Computed values

crystal	case	theory	remark	Bader charge on the reacting Cu atom in the transition state [e]	Bader charge on the reacting Ru atom in the transition state [e]	Bader charge on the reacting O atom in the transition state [e]
bare Cu(111) slab	reaction RuO4 → RuO3* + O* at a full inhibitor layer of pyrrole (bound by pyrrole → C4H4N* + ½ H2; 4.0 per nm²), cell footprint 1.48 nm²	r²SCAN+rVV10	the inhibitors move aside, over an unknown barrier	0.19	1.54	-1.04